Simulation summary

crystal	case	functional	remark	fraction of electrons reflected into another band
Al-terminated L12 Al3Li(100) with a flat, clean surface	(1×1) surface cell	DFT (r2SCAN)	not checked against measurements	0.05
smooth, clean C40-NbSi2(10-10) surface, Nb-terminated	as-cut spacing of 0.66 Å from the top layer to the (Si) layer below, primitive surface cell	DFT (r2SCAN)	not checked against measurements	0.09
flat, adsorbate-free fcc Ir(100) surface	(1×1) surface cell	DFT (r2SCAN)	not checked against measurements	0.14
Os2Al3-type Os2Al3(110) with a flat, clean surface	(1×1) surface cell	DFT (r2SCAN)	not checked against measurements	0.40
Si-terminated fluorite CoSi2(111) with a flat, clean surface	cut with its top layer 1.53 Å above the next (Si) layer, primitive surface cell	DFT (r2SCAN)	not checked against measurements	0.49
Al/Ti-terminated D022 Al3Ti(001) with a flat, clean surface	(1×1) surface cell	DFT (r2SCAN)	not checked against measurements	0.04
bare, step-free MnP-type PtSi(001) surface with Si as the terminating layer	as-cut spacing of 0.66 Å from the top layer to the (Pt) layer below, primitive surface cell	DFT (r2SCAN)	not checked against measurements	0.02
bare, step-free CrB-type CaSi(010) surface with Ca as the terminating layer	as-cut spacing of 0.75 Å from the top layer to the (Si) layer below, primitive surface cell	DFT (r2SCAN)	not checked against measurements	0.01
bcc W(110) with an ordered adlayer of one O atom per primitive surface cell	primitive surface cell	DFT (r2SCAN)	not checked against measurements; the layer's order was imposed; the layer has no moiré or disorder to scatter from	0.06
Al5Mo(10-11)-Al (R-3c), flat clean surface	cut with its top layer 0.32 Å above the next (Al) layer, termination variant 1, primitive surface cell	DFT (r2SCAN)	not checked against measurements	0.31
I4/mmm Pt2Si(112) with a flat, clean surface	(1×1) surface cell	DFT (r2SCAN)	not checked against measurements	0.30
H/fcc Cu(110) (ordered, one H atom per 1×1 cell)	(1×1) surface cell	DFT (r2SCAN)	not checked against measurements; the layer's order was imposed; the layer has no moiré or disorder to scatter from	0.00
bare, step-free CsCl-type IrAl(100) surface with Ir as the terminating layer	(1×1) surface cell	DFT (r2SCAN)	not checked against measurements	0.00
bare, step-free MnP-type RhSi(100) surface with Si as the terminating layer	as-cut spacing of 0.73 Å from the top layer to the (Si) layer below, primitive surface cell	DFT (r2SCAN)	not checked against measurements	0.01